Computed values

With RPBE, we obtain for a Ge dangling bond (backed by three Si) near the interface of SiO2 on relaxed Si0.75Ge0.25(001) (0.5 Å into the Si0.75Ge0.25 from interface 2, total charge 0, reaction: Ge• + HCl → Ge-Cl + H) (remark: one path at one site in one model; the released atom ends up bonded, not free; not checked against measurements) an E_a,fwd of 0.83 eV, an activation energy of the reverse reaction of 0.66 eV and an E_FS − E_IS of 0.18 eV.
Calculations on molybdenum at the aluminum position (Mo_{Al}) in wurtzite aluminium nitride [P6₃mc, no. 186] (spin-polarized, total moment 3 μB at charge state 0 and 4 μB at charge state -1, not the lowest-energy structure but a metastable one at charge state 0) with r2SCAN meta-GGA (remark: the carrier changes its orbital on the way; such barriers missed their lab check, and real ones can be far lower) yield a classical barrier to electron trapping by the defect in charge state 0, from configuration-coordinate curves of 0.10 eV and a Marcus barrier height for electron trapping at the defect with charge 0 of 0.06 eV.
Calculations on a substrate-free Hf₀.₅Zr₀.₅O₂ film with a thickness of 8 cation layers, cut parallel to the (101) plane of the polar Pca21 crystal (polar axis c, Hf and Zr in alternate planes, with 1 × (3 O replaced by 2 N) on each face per 37 Å² cell, faces named by its polarization as cut) with LDA on r2SCAN+rVV10 geometries (remark: not checked against measurements; the film left that phase as it relaxed, and what it became depends on the search; the bare film is only metastable) yield a reaction energy ΔE of the bare slab with NH₃, giving off H₂O, per 3 O removed and 2 N incorporated (ΔE < 0 favourable) of 4.227 eV.
With optB88-vdW//rev-vdW-DF2, we obtain for the reaction Al(acac)Cl2* → AlCl2* + acac* on Al-terminated Ni2Al3(10-11) (acac: acetylacetonate) (remark: this method puts whole depositions too far uphill) a reaction energy at infinite separation of the adsorbed species of 0.41 eV.
Calculations on one impact of a neutral 25 eV He atom on adsorbate-free W(100) (incidence along the surface normal, impact parameters of 1.21 Å and 1.58 Å with respect to two first-layer W atoms, surface temperature 0 K, depth counted downward from the top host atom) with r2SCAN molecular dynamics (remark: one trajectory, not a mean) yield a kinetic energy of the projectile at t = 12.8 fs of 14.96 eV, a kinetic energy of the projectile at t = 15.2 fs of 15.07 eV, a kinetic energy of the projectile at t = 54.7 fs of 12.43 eV, a kinetic energy of the projectile at t = 69.3 fs of 1.15 eV, a kinetic energy of the projectile at t = 106.1 fs of 5.76 eV and a kinetic energy of the projectile at t = 210.7 fs of 2.49 eV.
With B3LYP-D4/C-PCM with no outer waters, we obtain for Fe(C₅H₈NO₄)(OH)(H₂O)₃⁺ (aq) (octahedral, sextet, ligand bound by 1 amine N and 1 carboxyl O, protonated at carboxyl O; ligand, in any protonation state: L-glutamate) a r(Fe–O_carboxyl) of 2.016 Å, a Fe–N_amine bond distance of 2.154 Å, a bond length R(Fe–OH) of 1.852 Å, a shortest Fe–O(aqua) bond length of 2.081 Å and a longest Fe–OH2 bond length of 2.159 Å.
With HSE06 hybrid DFT, we obtain for the aluminum–hydrogen complex (Al_{Si}–Hᵢ) in α-quartz silicon(IV) oxide [P3₂21, no. 154] (total magnetic moment 1 μB for q = -1 and 0 μB for q = -2) (remark: one charge is never the lowest (negative U); the pair isn't bound at some charges; one vibration describes it poorly; such barriers missed their lab check, and real ones can be far lower) a classical barrier to electron trapping by the defect in charge state -1, from configuration-coordinate curves of 0.15 eV, a Marcus barrier height for electron trapping at the defect with charge -1 of 0.03 eV and a Marcus activation energy for hole capture by the defect in charge state -2 of 1.06 eV.
Calculations on an O atom (bonded to 4 Zn at 1.95 to 2.14 Å) in a-GaZnO (Ga:Zn = 1:5) (quenched structure 5, no defects) with HSE06 on r2SCAN geometries (remark: such values missed their lab check; a learned potential made the glass) yield a ¹⁷O QCC (C_Q) of 1.63 MHz.